First-principles data

InGaZnO4 in the amorphous phase, Ga atom (neighbours O at 1.80, 1.87, 1.87 and 1.90 Å; nearest metal In at 3.03 Å; 4.41 Å from the defect) at an O vacancy (charge +1; the missing O was bonded to 2 Ga and 1 Zn; nearest metals Ga at 1.1 Å, Zn at 2.1 Å, Ga at 2.8 Å, Ga at 3.0 Å and Ga at 3.2 Å) / LAK on r²SCAN geometries (remark: not checked against measurements; a learned potential made the glass; the isotropic part lacks core polarization; this form is never the stable one in HSE06) / isotropic ⁶⁹Ga hyperfine interaction A_iso: 53.3 MHz / principal ⁶⁹Ga hyperfine coupling constant of smallest magnitude: 50.6 MHz / ⁶⁹Ga HFC tensor principal value of intermediate magnitude: 50.8 MHz / largest-magnitude ⁶⁹Ga A-tensor principal component: 58.7 MHz
bare RuAl (110) substrate, surface Ru atom (bonded to 6 Al and 4 Ru, and to S of the adsorbate; 0.1 Å above the adsorbate-free surface's top heavy atom) beside reacted EtSH (split into C2H5S (on Ru) and H (on Ru)), adsorbate coverage of 1.00 per nm² / r²SCAN+rVV10 (remark: other products may be lower) / minimum bond distance r_min(Ru–Al): 2.57 angstrom / Ru-Al bond length (max): 2.71 angstrom / lower end of the Ru–Ru bond-length range: 2.96 angstrom / d_max(Ru–Ru): 3.09 angstrom / bond length between surface Ru and adsorbate S: 2.29 angstrom
bare CoSi2(111), ending in a Si-Co-Si trilayer, surface Si atom (bonded to 3 Co and 2 Si, and to N of the adsorbate; 0.1 Å above the adsorbate-free surface's top heavy atom) beside intact adsorbed Sn(NMe2)4, coverage 0.91 per nm² / RPBE ΔSCF on r²SCAN+rVV10 geometries (remark: its lab check passed, but had no case like this; partly dissociated, with a bond stretched by over 18%; at best metastable, as a reacted form is lower) / EB(Si 2p3/2) (EF = 0, calibrated to one experimental line): 99.60 eV / Si 2p3/2 relative binding energy (substrate line set to zero): 0.10 eV
wet-etch step in which aqueous OH⁻ breaks the Si-O bond of the SiO2 cluster model Si(OSiH3)2(OCH3)-OSiH3, associative pathway, 3 additional explicit waters, etchant concentration 1 mol/L / ωB97M-V/C-PCM//B3LYP-D4 (remark: this method missed its lab check; the change with temperature is unreliable) / log10 of the per-bond transition state theory rate in s⁻¹ at 80 °C in 1 M etchant: 3.5
OH-covered monoclinic HfO2(-111) (2.3 terminal OH nm⁻², 2.3 bridging OH nm⁻²), band of the symmetric C-H stretch of CH3 bonded to Si (the higher in wavenumber of 2 such; one mode per cell) at the reacting site after the step O-H* + SiMe2(NMe2)2 → O-SiMe2(NMe2)* + HNMe2, supercell cross-section 1.3 nm² / GGA-PBEsol (remark: not checked against measurements; the product may have lower forms; rough, from few k-points) / IR intensity per cell summed over both in-plane directions: 0.0 km/mol
amorphous indium gallium oxide (In:Ga = 2:1 in atomic ratio) with interstitial hydrogen, model 1 (180 atoms/cell) / HSE06 (relaxed in HSE06) + transition-state theory with r²SCAN prefactors (remark: a learned potential made the glass; the activation energy is too high, to judge by measurements) / lg(D / cm² s⁻¹) at 100 °C for q = +1: -18.1 / lg(D / cm² s⁻¹) at 200 °C for q = +1: -14.7 / lg(D / cm² s⁻¹) at 300 °C for q = +1: -12.4 / lg(D / cm² s⁻¹) at 400 °C for q = +1: -10.8
sinoite (disilicon dinitride oxide), Cu atom occupying a Si lattice site, charge -2, spin 1/2, about C1 symmetry, nucleus: N with 2 Si at 1.65 Å and 1 Cu at 1.96 Å, 1.96 Å from the atom with the most spin / HSE / isotropic ¹⁴N hfcc: 22.3 MHz / axial part b of the ¹⁴N hyperfine interaction (A∥ = a_iso + 2b): 3.30 MHz / ¹⁴N nuclear quadrupole coupling constant: -1.62 MHz / η_EFG: 0.27 / net spin within the atom's Voronoi cell: 0.059 electrons / spin-up minus spin-down s occupation in the atom's PAW sphere: 0.008 electrons
180° domain boundary on (10-10) in wurtzite Zn0.917Cd0.083O, inversion domain boundary of zigzag IDB* type, one randomly generated alloy arrangement with 216 sites / r²SCAN+rVV10 (remark: not checked against measurements) / γDW: 165 mJ/m² / mean areal energy barrier for flat-wall motion over one step: 246 mJ/m²
bare rutile TiO2(110), etch step SOCl2(g) → Cl (on 1 Ti) + SOCl (on 1 O and 1 Ti) (SOCl2 breaking its S-Cl bond), 1.15 nm² cell / r²SCAN+rVV10 (remark: not checked against measurements; sensitive to the slab's thickness) / energy barrier from the adsorbed state: 0.24 eV / saddle-point energy relative to the separated reactants: -0.81 eV / reverse activation energy: 1.32 eV / largest cumulative energy rise between any state and a later one on the reaction pathway: 0.24 eV
beta-gallium(III) oxide, Te atom occupying an O lattice site, O site, CN = 3 (Ga), d_avg = 1.91 Å, M = 0 μB (q = +6), 1 μB (q = +5), metastable at q = +6 / HSE (remark: it has rearranged away from the named sites; the same atoms are lower as another defect; one charge is never the lowest (negative U); an unsure charge correction) / configuration coordinate displacement ΔQ for the +6/+5 transition: 3.75 amu^½ Å / largest atom displacement on changing charge state, +6/+5: 0.45 angstrom
ethanol/Ti(0001) adsorption system with a clean substrate surface, adsorbed without dissociation, 0.84/nm² / vdW-DF2 (remark: at best metastable, as a reacted form is lower in r2SCAN+rVV10) / d_min(O_ads-Ti_surf): 2.37 angstrom
hydrogenated amorphous carbon (a-C:H) with 36% H (modelled as C96H54), one HF molecule, at one cell's bottleneck, in a ring of 27 C atoms, centred 1.53 Å from the nearest atom of the undisturbed glass, closest contact H to H 1.69 Å / transition-state theory on r²SCAN+rVV10 (remark: not checked against measurements; the glass is a bond-switching model; may hold only below about 10^2 Pa; uncertain by an order of magnitude or more; a real film may be far more permeable) / decadic logarithm of the gas permeability coefficient in mol·m⁻¹·s⁻¹·Pa⁻¹ for that cell at infinite dilution and 25 °C: -26.3
bare AlN(10-10), band of the symmetric C-H stretch of CH3 bonded to Al and Si (one mode per cell) at the reacting site after the step SiMe3(NMe2) → SiMe3* + NMe2*, supercell cross-section 0.9 nm² / GGA-PBEsol (remark: the product may have lower forms) / harmonic frequency ω: 2851 cm^-1
dissociative ionization of gaseous CrBr3 into CrBr2 + Br⁺ + 2 e⁻ by electron impact / PBE0-D3(BJ)//ωB97X-D3(BJ) (remark: not checked against measurements) / reaction threshold energy from thermochemistry at 0 K: 14.06 eV
the gas-phase dissociative ionization e⁻ + SFCl → SCl⁺ + F + 2 e⁻ / r²SCAN-D4//ωB97X-D3(BJ) (remark: not checked against measurements) / reaction threshold energy from thermochemistry at 0 K: 12.95 eV
isolated neutral C–Sn atom pair, lowest state found, impact parameter b = 0, vs. Ecm / scalar-relativistic r²SCAN (remark: not checked against measurements) / distance of closest approach r0 at E = 1000 eV: 0.4253 angstrom / distance of closest approach r0 at E = 3000 eV: 0.2712 angstrom
SiMe3(NEt2) adsorbed on Si(100)-(2×1), with one H on each dimer atom, coverage 0.85 per nm², intact / r²SCAN+rVV10 / E_def(surface): 0.00 eV / adsorbate deformation energy: 0.01 eV / interaction energy of the strained adsorbate and surface in the distortion/interaction analysis: -0.55 eV / ΔEc,nl on adsorption (nonlocal dispersion term): -0.44 eV
one Ga atom on free-standing monolayer 1T-SnS2 with one S vacancy in the upper face / r²SCAN+rVV10 (remark: not checked against measurements) / cross-layer diffusion barrier from the global-minimum site: 1.72 eV
bare Cu(111) surface, reaction WCl5 → WCl4* + Cl*, lateral cell area 0.88 nm², under 10 Pa of gas / transition-state theory on r²SCAN+rVV10 (remark: this method missed its lab check on sticking probabilities) / Arrhenius activation energy of the surface reaction starting from the adsorbed state at 250 °C: 0.23 eV / log10 of the forward prefactor in s⁻¹ at 250 °C, with the adsorbed state as the initial state: 12.7 / log10 of the first-order rate constant for reaction of the adsorbed species, in s⁻¹, at 250 °C: 10.5 / log10 of the rate constant of the reverse reaction in s⁻¹ at 250 °C: 8.1 / log₁₀ of the forward reaction rate per surface site (s⁻¹) at 250 °C, back reaction ignored: 4.1
the gas-phase dissociative ionization e⁻ + GeMe3(dmae) → GeMe2(dmae)⁺ + CH3 + 2 e⁻, dmae: 2-dimethylaminoethoxo / ωB97M-V//ωB97X-D3(BJ) (remark: not checked against measurements) / reaction threshold energy from thermochemistry at 0 K: 7.78 eV
the gas-phase dissociation GeH2(NH3) → GeH2 + NH3 / r²SCAN-D4//ωB97X-D3(BJ) (remark: not checked against measurements) / bond dissociation energy (BDE) at 0 K: 1.02 eV
quartz (silicon dioxide) in #154, O self-interstitial neighboring a Hf atom occupying a Si lattice site, charge -1, spin 1/2, about C1 symmetry, nucleus: Hf with 5 O at 1.94 to 2.05 Å, part of the defect, 2.04 Å from the atom with the most spin / HSE (remark: the isotropic part lacks core polarization) / ¹⁷⁷Hf Fermi contact hyperfine interaction: -40.8 MHz / dipolar ¹⁷⁷Hf hyperfine coupling constant T (A∥ = a_iso + 2T): 0.87 MHz
(100) face of β-ZrF4, reaction ZrCl2* + F* + HCl(g) → ZrCl3* + HF(g) at a top Zr atom (originally bonded to 6 F), 1.54 nm^2 surface supercell / RPBE//r²SCAN+rVV10 (remark: not checked against measurements; a state may be metastable) / ΔE of ligand uptake: 0.79 eV
SiGe in #216, recoil event initiated on the silicon sublattice, one 11.9 eV recoil event along [0.27 -0.77 1] in a 144-atom cell at 0 K, 4-fold coordinated by Ge, launched 48° from the vector to a bonded neighbour, initial line of flight passing 1.0 Å from the Si atom 3.8 Å ahead / r²SCAN molecular dynamics / elapsed time t at peak PE: 158.5 fs / PKA displacement at the potential energy maximum: 4.97 angstrom / d_min(Ge–Ge) reached in the cell: 2.63 angstrom / d_min(Ge–Si) reached in the cell: 1.96 angstrom / d_min(Si–Si) reached in the cell: 2.24 angstrom
C-type yttria, H interstitial neighboring an Al atom occupying an Y lattice site, charge +1, C1 symmetry, local vibrational mode: the 2nd highest of 6, a bend or wag of H across its bond to O / PBEsol at r²SCAN's lattice (remark: the structure may be metastable in r2SCAN) / harmonic frequency ω: 1032 cm^-1
the gas-phase reaction MoOF4 + HOSiH2OSiH2OH → MoO(OSiH2OSiH2OH)F3 + HF, second reactant: a molecular model of a pair of neighbouring silanols; surface modeled: silica / transition-state theory with Eckart tunneling on PW6B95-D3(BJ)//ωB97X-D3(BJ) (remark: not checked against measurements; a proton relay through the neighboring OH wasn't searched, and can be far lower) / base-10 logarithm of the limiting high-pressure rate constant k∞ in cm³ molecule⁻¹ s⁻¹ at 100 °C: -16.4 / base-10 logarithm of the limiting high-pressure rate constant k∞ in cm³ molecule⁻¹ s⁻¹ at 200 °C: -16.3 / base-10 logarithm of the limiting high-pressure rate constant k∞ in cm³ molecule⁻¹ s⁻¹ at 300 °C: -16.2 / base-10 logarithm of the limiting high-pressure rate constant k∞ in cm³ molecule⁻¹ s⁻¹ at 400 °C: -16.1
amorphous InZnO_x (In/Zn = 1/5), Zn atom (bonded to 4 O; 3.43 Å from the defect) (the higher in coupling of 2 such) at an O vacancy holding two H (charge 0; as two H on metals; the missing O was bonded to 3 In; nearest metals In at 2.0 Å, In at 2.3 Å, In at 2.8 Å, Zn at 3.5 Å and Zn at 3.6 Å) / r²SCAN (remark: such values missed their lab check; a learned potential made the glass) / ⁶⁷Zn NMR quadrupolar coupling parameter C_Q: 33.4 MHz / quadrupolar asymmetry: 0.22
gaseous tricarbonyl(2,3-dimethylbutadiene)ruthenium (Ru(dmbd)(CO)3), Ru atom (bonded to 7 C), isolated molecule / r²SCAN on r²SCAN+rVV10 geometries / Q_Bader of Ru (ground state): 0.74 e / Q_Bader of Ru (final state, incl. core-hole charge): 0.37 e
the reaction NCHCHN* → CHCHN* + N* on Al/Ni-terminated NiAl(110) / harmonic transition-state theory on rev-vdW-DF2 (remark: this method missed its lab check on barriers) / log₁₀ of the forward rate constant kf (s⁻¹) at 200 °C: -5.6 / log₁₀ of the forward rate constant kf (s⁻¹) at 300 °C: -2.4 / log₁₀ of the forward rate constant kf (s⁻¹) at 400 °C: -0.1 / base-10 logarithm of the per-site reverse rate constant in s⁻¹ at 300 °C and unit coverages: 1.5
pristine Ru(0001), ordered monolayer of the sulfonic acid C12H26O3S (R-SO3H → RSO3* + ½ H2, R = dodecyl) / r²SCAN+rVV10 on rev-vdW-DF2 geometries (remark: not checked against measurements; a small difference, which magnifies errors) / ΔE per added molecule (3.17 → 3.97 molecules/nm², ΔE < 0 favorable): -3.3 eV / ΔE per added molecule (3.97 → 4.54 molecules/nm², ΔE < 0 favorable): -3.8 eV
bare TiN (100) substrate, Mo atom (in F5Mo; bonded to 5 F, and to N of the surface) of the adsorbed product of the step MoF6 → MoF5* + F*, adsorbate coverage of 0.86 per nm² / RPBE ΔSCF on r²SCAN+rVV10 geometries (remark: its lab check passed, but had no case like this; the program warned about the relaxation's electronic state; may be in another magnetic state; its calibration, in a metal, may not carry over; the product may have lower forms; less sure for a transition metal in a compound) / EB(Mo 3d5/2) (EF = 0, calibrated to one experimental line): 228.81 eV
SiI4 adsorbed on Ru/Si-terminated CsCl-type RuSi(110) / RPBE//rev-vdW-DF2 (remark: the same calculation in rev-vdW-DF2 missed its lab check; a pose with a barely broken bond is lower; some starts fell apart, so it may be short-lived) / E_ads (negative if bound): 0.11 eV / formation energy referenced to gas-phase HI, SiH4 and H2: -2.21 eV